NiCr15O24 (No. 146)
functional: r²SCAN+U
site moments (Ni): 1.55 μB

Ti6MnIn2 (No. 189)
functional: DFT-r2SCAN
largest spin moment within a sphere: 2.33 μB

Li2TaVS4 (No. 187)
functional: DFT-r2SCAN
volume: 15.3 Å³ per atom

SrFeNpO5 (C2/c)
functional: r²SCAN+U
field gradient Vzz (Sr): 12.0 ×10²¹ V/m²
field gradient's asymmetry (Sr): 0.28
quadrupole coupling size (Sr): 88.7 MHz
highest NQR line (Sr): 14.7 MHz
field gradient Vzz (Fe): -12.8 ×10²¹ V/m²
field gradient's asymmetry (Fe): 0.66

Bi2Te2S (No. 11)
functional: r²SCAN+rVV10
bulk modulus: 35 GPa

FeGeAsO (No. 26)
functional: DFT-r2SCAN
remark: elastically unstable
density: 5.10 g/cm³

HfZr12Zn3 (No. 123)
functional: DFT-r2SCAN
shear modulus: 45.5 GPa
Young's modulus: 118 GPa
Poisson ratio: 0.29
density: 7.19 g/cm³
hydrostatic bulk modulus: 95.4 GPa
universal anisotropy index: 0.48

Li2FeW2O8 (No. 2)
functional: r²SCAN+U
electron mass (at 2° from c): 4.1 m_e
electron mass (at 21° from b): 6.7 m_e
electron mass (at 5° from the normal to the bc plane): 34 m_e

Sr2Co3O8 (No. 2)
functional: r²SCAN+U
elastic constant (C24): 9.6 GPa
elastic constant (C25): 14.7 GPa
elastic constant (C26): 1.1 GPa
elastic constant (C34): 12.1 GPa
elastic constant (C35): 14.4 GPa
elastic constant (C36): -6.1 GPa

Na3Ce3PaS8 (R-3m)
functional: DFT-HSE06
calculated band gap: 1.61 eV

Li3Cr3SiO8 (No. 166)
functional: r²SCAN+U
nearest neighbours (Si–O): 1.80 Å
nearest neighbours (Cr–O): 1.98 Å
nearest neighbours (Li–O): 2.11 Å

SrMgIrO6 (No. 149)
functional: DFT-r2SCAN
electrons per atom (filled shells, Ir 5d): 5.6
band centre from the Fermi level (filled shells, Ir 5d): -6.56 eV
electrons per atom (filled shells, O 2p): 4.9
band centre from the Fermi level (filled shells, O 2p): -2.78 eV

MoCr3N (No. 221)
functional: DFT-r2SCAN
interband ε2 (3 eV): 23
interband ε2 (5 eV): 11

Sr3Ga2O6 (No. 139)
functional: r²SCAN shifted to the HSE06 gap
refractive index at long wavelengths: 1.89
electronic permittivity: 3.56
refractive index at 589 nm: 1.93
birefringence at long wavelengths: 0.039
birefringence at 589 nm: 0.050
Abbe number: 28

Ba2As2Se5 (No. 4)
functional: r²SCAN+rVV10
mean Bader charge (Ba): 1.47 e
mean Bader charge (As): 0.50 e
mean Bader charge (Se): -0.79 e

Ti4InSnC2 (No. 187)
functional: DFT-r2SCAN
states at Fermi level with spin-orbit coupling: 0.38 per eV per atom

Na3MnBr6 (C2/c)
functional: r²SCAN+U+rVV10
electron density of states mass: 3.0 m_e
effective density of conduction states at 300 K: 1.3e+20 per cm³
distance to the next conduction band of its spin: 0.04 eV
distance to the conduction bottom of the other spin: 3.17 eV
hole mass: 4.1 m_e
hole density of states mass: 3.3 m_e

La6YMg2 (No. 69)
functional: DFT-r2SCAN
site moments (Y): -0.21 μB
site moments (Mg): -0.03 μB

Y8PtAg2 (No. 12)
functional: DFT-r2SCAN
formation energy: -0.34 eV per atom

CaScPd6 (No. 123)
functional: DFT-r2SCAN
field gradient Vzz (Ca): 0.08 ×10²¹ V/m²
field gradient's asymmetry (Ca): 0.00
quadrupole coupling size (Ca): 0.078 MHz
highest NQR line (Ca): 0.017 MHz
field gradient Vzz (Sc): -0.20 ×10²¹ V/m²
field gradient's asymmetry (Sc): 0.00

Mn2Ni3Ge (No. 166)
functional: r²SCAN + spin-orbit coupling
magnetic anisotropy constant: -0.50 MJ/m³
magnetic anisotropy energy: -0.12 meV per magnetic atom

Sc3IrGa3Ge2 (No. 189)
functional: DFT-r2SCAN
unscreened plasma energy of free electrons: 2.86 eV
least unscreened plasma energy over polarisations: 2.74 eV
lowest plasmon: 16.03 eV
sunlight absorbed by an opaque piece: 51 %
daylight through a 10 nm film: 20 %
width of hyperbolic range: 0.00 eV

CrMn2Rh9 (No. 123)
functional: DFT-r2SCAN
states at the Fermi level per eV per atom of its element (Cr 3d): 0.83
states at the Fermi level per eV per atom of its element (Mn 3d): 0.44
states at the Fermi level per eV per atom of its element (Rh 4d): 0.91

MnPt5Zn4 (No. 123)
functional: DFT-r2SCAN
states at the Fermi level per eV per atom of its element (Mn 3d): 0.21
states at the Fermi level per eV per atom of its element (Pt 5d): 0.18
states at the Fermi level per eV per atom of its element (Zn 3d): 0.009